Q: What does HSE06 hybrid DFT give for a N_{O}-As_{Si} pair in alpha-quartz silicon(IV) oxide (charge +1, spin 1/2, about C1 symmetry, nucleus: O with 1 Si at 1.67 Å and 1 As at 1.68 Å, 2.75 Å from the atom with the most spin)?
A: The isotropic ¹⁷O hyperfine coupling a is -9.64 MHz, the axial ¹⁷O hyperfine coupling b (A∥ = a + 2b) is -4.99 MHz, the quadrupole coupling eQVzz/h of ¹⁷O is -8.78 MHz, the field-gradient asymmetry η is 0.30, the net spin on the atom (in its Voronoi cell) is 0.024 electrons and the net s spin on the atom (in its PAW sphere) is 0.001 electrons.